First-principles data

[PBEsol on r2SCAN geometries] (001)-oriented hydroxylated monoclinic HfO2 with 7.6 bridging OH per nm², one impact of a neutral 25 eV Ar atom, incident along the normal, aimed at a point 0.1 Å from the highest Hf atom, on a line that passes 1.83 Å from O at the top and 1.78 Å from O 0.3 Å below the top, slab at 0 K, at the moment of the greatest force on the projectile (remark: not checked against measurements; one trajectory, not a mean): potential energy U, with U = 0 for the slab at rest and the projectile infinitely far away = 18.73 eV
[RPBE on r2SCAN geometries] Si(100)-(2×1):F with one F per dimer Si atom, one impact of a neutral 50 eV Ar atom, incident at 75° from the normal, on a line that passes 1.24 Å from F 1.5 Å above the top and 0.74 Å from F 1.5 Å above the top, slab at 0 K, at the moment of the greatest force on the projectile (remark: not checked against measurements; one trajectory, not a mean): potential energy U, with U = 0 for the slab at rest and the projectile infinitely far away = 6.19 eV
[RPBE on r2SCAN geometries] α-quartz SiO2(0001), bare and closed by Si–O–Si bridges, one impact of a neutral 25 eV H atom, incident along the normal, aimed at a point 0.1 Å from the highest Si atom, on a line that passes 1.57 Å from O at the top and 1.51 Å from O 0.1 Å below the top, slab at 0 K, at the moment of the greatest force on the projectile (remark: not checked against measurements; the pseudopotentials make the closest collision's repulsion too low; one trajectory, not a mean): potential energy U, with U = 0 for the slab at rest and the projectile infinitely far away = 23.86 eV